*SiBrCH$_3$ → *CH$_3$ + *SiBr on the Si-terminated (10$\bar{1}$2) facet of TaSi$_2$ was studied in RPBE//rev-vdW-DF2 (remark: a lower path, on which other bonds change too, may exist), where its forward activation barrier from the adsorbed reactant equals 1.39 eV. Within PBEsol, polar orthorhombic (Pca21) Hf0.5Zr0.5O2 with Mg on 3.12% of the cation sites and compensating vacancies on 1.56% of the O sites ((001) film at +2% biaxial strain, one quasi-random Zr16Hf15MgO63 cell) (remark: not checked against measurements) is found to have a cell length a of 5.339 Å, a b lattice parameter of 5.134 Å and a lattice constant c of 5.009 Å. Within r2SCAN, an O atom (bonded to 1 In, 1 Ga and 1 Zn; 2.97 Å from the defect) at an O vacancy holding one H (charge +1; as H on metal; the missing O was bonded to 2 Ga and 1 Zn; nearest metals Ga at 1.7 Å, Zn at 1.8 Å, Ga at 2.8 Å, Zn at 3.4 Å and Ga at 3.7 Å) in amorphous InGaZnO4 of low density (5.24 g/cm³) (remark: not checked against measurements; a learned potential made the glass; the structure isn't a minimum in HSE06; includes a lasting rearrangement of the glass; without the cell's charged background, about 0.2 eV higher per unit of positive charge; with the core hole its sign may differ) is found to have an O 1s XPS binding energy shift (initial-state approximation) referenced to the mean of all O sites in the defect-free film of 0.28 eV and an initial-state ΔBE(O 1s) vs. the same atom without the defect of 0.28 eV. Within r2SCAN ΔSCF on HSE06 geometries, an Al atom (bonded to 5 O at 1.77 to 1.99 Å; 2.1 Å from the defect's centre; 1.9 Å into the amorphous Al2O3 from the interface at the Ga face (0001) of Al0.25Ga0.75N) at an O vacancy (charge +2; 0.8 Å into the amorphous Al2O3 from the interface at the Ga face (0001) of Al0.25Ga0.75N) in a stack of Al$_2$O$_3$-on-Al$_{0.25}$Ga$_{0.75}$N heterostructure with (0001) substrate orientation (remark: atoms' shifts narrowly missed their lab check; one small model of the interface; the glass has partly ordered; the frozen core made Al's shifts 12% off in test molecules; includes this model's interface dipole) is found to have an Al 2p CLS vs. the mean BE in the defect-free Al$_{0.25}$Ga$_{0.75}$N interior of 1.98 eV. An Al atom (bonded to 4 O at 1.69 to 1.85 Å; 1.8 Å into the amorphous Al2O3 from the interface) in a stack of Al2O3 on In-terminated InAs(001) was studied in HSE06 (remark: one small model of the interface), where its IAO partial charge on Al in the ground state equals 1.36 e. D022 Al3Hf(112) with 7.8 O atoms per nm², deposited at random and annealed (sample-averaged (N = 2), 116 Å² surface area per cell) was studied in PBEsol + Boltzmann transport (remark: the same calculation in r2SCAN missed its lab check on pure metals), where its surface diffuseness 1 − p (0 = fully specular) equals 0.925, its thickness-normalized surface resistivity contribution, Δρ·t per surface, thick film, current-direction average equals 24.44 μΩ cm nm, its excess resistivity × film thickness per surface, thick-film limit, for current flow along [11$\bar{1}$] equals 29.52 μΩ cm nm and its excess resistivity × film thickness per surface, thick-film limit, for current flow along [1$\bar{1}$0] equals 19.36 μΩ cm nm. the aqueous-phase complexation of [HfCl$_5$(H$_2$O)]⁻ with Cl⁻ yielding [HfCl$_6$]²⁻ and H$_2$O was studied in ωB97M-V/SMD//B3LYP-D4 with 12 explicit outer waters plus a DLPNO-CCSD(T) correction found without them (remark: the same calculation in ωB97M-V/SMD missed its lab check; the method's mean absolute error on like measurements is 2.3 log units), where its log₁₀ K$_{bind}$ (25 °C) equals -5.8. Within r2SCAN, C on Si's site in VSi2 (P6222) is found to have a defect relaxation volume (243-site supercell) of -7.3 Å3, a separation between the defect atom and its nearest Si neighbour of 2.33 Å, a distance of the C defect atom from the centre of its site of 0.10 Å and a QTAIM charge of the C defect atom of -1.31 e.